Calculated properties

1. AgAl3As2Se2 in P-4m2, #115, Si_{Al}, Wyckoff 1d, x = 0, y = 0, z = 0.5: DD-RSH-CAM (remark: further charges may be stable) trap level E_t − E_v (1−/1+) 2.23 eV, trap depth E_c − E_t (1−/1+) 0.21 eV
2. CaAl2Si2-type BaCd2As2, Cd_{i}, defect formation energy minimized over growth conditions: r2SCAN+rVV10 with HSE06 band edges (remark: further charges may be stable) E_form (E_F at midgap) 1.61 eV
3. cubic Sc3In, dilute V solute: r2SCAN meta-GGA (remark: it replaces Sc) ΔH_sol at saturation 0.58 eV, volume change of the host lattice -9.1 Å³ per solute atom, impurity magnetic moment 2.7 μ_B
4. Sr3Al2P4 in C2/c, #15, V_{Al}: HSE06 hybrid DFT trap level E_t − E_v (1+/3+) 0.44 eV, trap depth E_c − E_t (1+/3+) 1.53 eV, trap level E_t − E_v (3−/1+) 0.94 eV, trap depth E_c − E_t (3−/1+) 1.04 eV
5. chalcopyrite magnesium germanium phosphide, O_{P}: HSE06 hybrid DFT trap level E_t − E_v (0/1+) 0.51 eV, trap depth E_c − E_t (0/1+) 1.60 eV, trap level E_t − E_v (1−/0) 1.25 eV, trap depth E_c − E_t (1−/0) 0.86 eV
6. full-Heusler Ni2MnGe(111), terminated by Mn over Ni: r2SCAN meta-GGA electron work function 3.6 eV
7. wolframite-type magnesium tungsten oxide, F_{O}, at (x, y, z) = (0.28, 0.39, 0.06), Wyckoff 4g: HSE06 hybrid DFT (remark: further charges may be stable) trap level E_t − E_v (0/1+) 3.94 eV, trap depth E_c − E_t (0/1+) 0.90 eV
8. Nd2HgO4(311) in C2/m, #12, terminated by 0.5 O (out of NdO) over a half layer of Hg, O, NdO0.5 (out of NdO) and NdO, from the bulk band edges: HSE06 hybrid DFT (remark: 4f levels left out) electron affinity (EA) 2.6 eV
9. CsNaTiO3 in Cmcm, O vacancy, site 8e at 0.29 0 0: r2SCAN with HSE06 band edges (remark: further charges may be stable) PL band width W(300 K) for hole capture by the +1 state 0.71 eV
10. Ga27As26N in P1, #1, H_{i}: HSE06 hybrid DFT trap level E_t − E_v (0/1+) 1.02 eV, trap depth E_c − E_t (0/1+) 0.05 eV
11. ordered CdSe0.5S0.5(001) in I-42d, #122, terminated by a half layer of Cd over SeS: r2SCAN+rVV10 outward displacement of the outermost Cd atoms relative to the slab centre -1.25 angstrom
12. RbOH·H2O in Cmc21, #36, V_{O}, 4a site (0, 0.47, 0.1), most favorable growth conditions for the defect: r2SCAN with HSE06 band edges (remark: further charges may be stable) E_form (E_F at midgap) 1.73 eV
13. antimony(III) telluride in C2/m, #12, Sb_{Te}, 4i Wyckoff site with reduced coordinates (0.43, 0, 0.14): DD-RSH-CAM (remark: further charges may be stable) trap level E_t − E_v (1−/1+) 0.35 eV, trap depth E_c − E_t (1−/1+) 0.04 eV
14. NiAs-type lanthanum monoiodide(10-10), terminated by I over 2 La: r2SCAN+rVV10 mean in-plane tensile surface stress 0.2 N/m
15. half-Heusler ScNiSb(111), terminated by Sb over Ni: r2SCAN meta-GGA electron work function 5.0 eV
16. In4As3P in P-43m, interstitial P, in the growth that favours it most: r2SCAN+rVV10 with HSE06 band edges E_form (E_F at midgap) 2.51 eV